Q: What does r2SCAN+rVV10 give for CuInP2Se6 (P-31c)?
A: The distance to the next valence band is 0.00 eV.

Q: What does r2SCAN give for K3AgMg2F9 (C2/m)?
A: The distance to the next valence band of its spin is 0.37 eV.